First-principles data

crystal & space group & case & theory & remark & result \\
\hline
Y2Zr2O7 & C2/m & (010) surface, 4.7 Å film & HSE06 hybrid DFT & - & mean distance to the nearest neighbour 2.006 Å; distance between the film's outermost nuclei 3.294 Å; shortest distance between two atoms 1.938 Å \\
rhombohedral Pd$_6$STe$_5$ & R32 & - & PET-OMAD-S (machine-learned potential) & - & energy of formation -0.31 eV/atom \\
trigonal IrSn & P$\bar{3}$m1 & Ti substituting for Sn, site fraction 1/18 & HSE06 hybrid DFT & doubtful: this method may have relaxed the cell to another structure than the given one & density of states within about 0.4 eV of the Fermi level 0.303 states/eV per atom \\
triclinic ordered TiSnS$_{0.5}$Se$_{3.5}$ & P1 & - & r2SCAN+D3(BJ) & - & density of states within about 0.4 eV of the Fermi level 0.317 states/eV per atom \\
monoclinic AtCaHO & C2/m & Se substituting for At, site fraction 1/8 & DD-RSH-CAM & - & computed widest gap near the Fermi level 2.562 eV; computed gap between filled and empty levels 0.000 eV \\
(110) tetragonal InSr$_4$Zn surface & P4/mmm & 8.4 Å slab & HSE06 hybrid DFT & doubtful: it includes the strain energy of another functional's geometry & surface energy 0.44 J/m2 \\
(11$\bar{2}$0) trigonal Au$_2$Ga$_2$ScY surface & P$\bar{3}$m1 & 4.4 Å slab & HISS & - & computed band gap 0.00 eV \\
orthorhombic Mo$_5$Ni$_4$Ru$_6$Ta & Fmm2 & - & r2SCAN+rVV10 & - & density of states within about 0.4 eV of the Fermi level 0.806 states/eV per atom \\
orthorhombic Cu$_2$O$_4$SnZn & Pmm2 & - & r2SCAN+D3(BJ)-ATM & - & density of states within about 0.4 eV of the Fermi level 0.133 states/eV per atom; spin polarisation near the Fermi level 0.62 %; largest spin moment on one atom 0.629 μB \\
(110) monoclinic AlN$_5$Sc$_2$Y$_2$ surface & C2/m & 12.1 Å slab & HSE06 hybrid DFT & - & computed smallest direct gap 1.419 eV \\
rhombohedral Cl$_6$KNa$_2$Y & R3 & - & RS-DDH & - & computed widest gap near the Fermi level 8.754 eV; computed gap between filled and empty levels 8.754 eV \\
monoclinic O$_3$Se$_5$Zr$_5$ & Cm & - & MACE-MPA-0 (machine-learned potential) & - & elastic Debye temperature 289.9 K \\
Ge$_2$PtS$_2$Te$_2$ & - & 2D form & r2SCAN meta-GGA & - & electron affinity 4.95 eV \\
Ag13In2 & P-1 & - & DFT (PBEsol) & - & lowest optical phonon at the zone centre (negative if imaginary) 53.53 cm⁻¹ \\
(100) monoclinic SeSnTe surface & C2/m & 11.6 Å slab & rMGGAC & doubtful: the cell's symmetry or starting geometry may have kept it from a lower structure & work function 4.84 eV \\
(11$\bar{2}$0) trigonal Co$_2$La$_6$Ni surface & P$\bar{3}$1m & 10.3 Å slab & AM05 & - & density of states within about 0.2 eV of the Fermi level 1.028 states/eV per atom \\